Formula & Symmetry & Case & Method & Remark & Defect formation enthalpy ΔH$_f$ [eV] & measured \\
\hline
sinoite (disilicon dinitride oxide) & - & neutral O vacancy defect (VO), 30-atom host supercell, chemical potentials taken from the elemental phases & PBEsol & - & 5.62 & - \\
tetragonal GeSi$_2$N$_4$ & I-42d, tetragonal & neutral Si vacancy defect (VSi), 28-atom host supercell, chemical potentials taken from the elemental phases & PBEsol & doubtful: it includes the strain energy of another functional's geometry & 10.91 & - \\
Bi$_2$InSbTe$_6$ & - & neutral Te vacancy defect (VTe) (next to 1 Bi and 2 Sb) in a sheet, 20-atom host supercell, chemical potentials taken from the elemental phases & LAK & doubtful: it includes the strain energy of another functional's geometry & 0.85 & - \\
hexagonal Pt$_4$Ge$_3$Si$_3$ & P-6m2, hexagonal & neutral Pt self-interstitial ($\mathrm{Pt_{i}}$), 30-atom host supercell, chemical potentials taken from the elemental phases & PW91 & doubtful: it includes the strain energy of another functional's geometry & 1.49 & - \\
D88 pentatitanium trisilicide & - & neutral Ti self-interstitial ($\mathrm{Ti_{i}}$), silicon-rich, 32 atoms/cell & PBEsol & - & 3.80 & - \\
InGa2AlO6 & Cm & neutral O vacancy (next to 2 Ga and 1 In), 30-atom cell, from the pure elements & r²SCAN & - & 3.33 & - \\
rhombohedral GaAlO$_3$ & R32, rhombohedral & neutral H interstitial ($\mathrm{H_{i}}$), 40-atom host supercell, chemical potentials taken from the elemental phases & SevenNet-0 (machine-learned potential) & - & 1.29 & - \\
orthorhombic MgZn$_2$O$_3$ & Imm2, orthorhombic & neutral Zn antisite on the Mg site (ZnMg), +1% biaxial strain in the (100) plane (cubic {110}), 30-atom supercell, referenced to the pure elements & PBEsol & - & 2.40 & - \\
GaSb & P3m1 & neutral Ga vacancy, 36-atom cell, Sb-rich & PBEsol & - & 1.56 & - \\
tetragonal LaFeSi & P4/nmm, tetragonal & neutral Fe self-interstitial ($\mathrm{Fe_{i}}$), 24-atom host supercell, chemical potentials taken from the elemental phases & MACE-MPA-0 (machine-learned potential) & - & 1.63 & - \\
trigonal HfZrN$_2$ & P-3m1, trigonal & neutral N vacancy defect (VN) (next to 3 Hf and 3 Zr), 32-atom host supercell, chemical potentials taken from the elemental phases & PBEsol & - & 3.79 & - \\
trigonal Ga$_3$PAs$_2$ & P3m1, trigonal & neutral As self-interstitial ($\mathrm{As_{i}}$), 36-atom host supercell, chemical potentials taken from the elemental phases & PBE & - & 3.04 & - \\
Hg6SSe2Te3 & P3m1 & neutral Se vacancy (site 1 of 2), 36-atom cell, from the pure elements & PBEsol+D3(BJ) & doubtful: it includes the strain energy of another functional's geometry & 2.84 & - \\
cubic CdZn$_3$S$_4$ & P-43m, cubic & neutral Cd antisite on the Zn site (CdZn), 32-atom host supercell, chemical potentials taken from the elemental phases & PBE & - & 0.40 & - \\
trigonal Ga$_4$TeSe$_3$ & P3m1, trigonal & neutral Se antisite on the Te site (SeTe), 32-atom host supercell, chemical potentials taken from the elemental phases & MACE-MPA-0+D3(BJ) (machine-learned potential) & - & -0.72 & - \\
zirconium sulfocarbide MAX phase & P6$_3$/mmc, hexagonal & neutral H interstitial ($\mathrm{H_{i}}$), 32-atom host supercell, chemical potentials taken from the elemental phases & AM05 & doubtful: it includes the strain energy of another functional's geometry & 1.08 & - \\
rosiaite (lead metaantimonate) & - & neutral Pb self-interstitial ($\mathrm{Pb_{i}}$), 27-atom host supercell, chemical potentials taken from the elemental phases & PBE & - & 2.51 & - \\
rhombohedral cadmium(II) chloride (CdCl$_2$) & R-3m, rhombohedral & neutral Cl vacancy defect (VCl), cadmium-rich, 48 atoms/cell & r²SCAN+D3(BJ)-ATM & doubtful: it includes the strain energy of another functional's geometry & 1.80 & - \\
rhombohedral ScInN$_2$ & R-3m, rhombohedral & neutral In antisite on the Sc site (InSc), 28-atom host supercell, chemical potentials taken from the elemental phases & PBEsol & - & 4.50 & - \\
trigonal TiVI$_6$ & P-31m, trigonal & neutral I vacancy defect ($\mathrm{Va_{I}}$), 24-atom host supercell, chemical potentials taken from the elemental phases & PBE & doubtful: it includes the strain energy of another functional's geometry & 1.66 & - \\
cubic K$_2$TaNbO$_6$ & Fm-3m, cubic & neutral K vacancy defect (VK), 30-atom host supercell, chemical potentials taken from the elemental phases & SevenNet-l3i5 (machine-learned potential) & - & 3.98 & - \\
iridium (Ir) & - & neutral vacancy (VIr), 27-atom host supercell, chemical potentials taken from the elemental phases & GFN1-xTB (tight binding) & - & -0.53 & Ir (Fm-3m): vacancy formation energy 1.97 eV \\
trigonal CdHg$_2$SeTe$_2$ & P3m1, trigonal & neutral Hg vacancy defect (VHg) (next to 1 Se and 3 Te), 24-atom host supercell, chemical potentials taken from the elemental phases & PBEsol & - & 1.63 & - \\
Ga5AlAs6 & P3m1 & neutral Al-on-As antisite (site 2 of 6), 36-atom cell, from the pure elements & rSCAN & doubtful: it includes the strain energy of another functional's geometry & 2.72 & - \\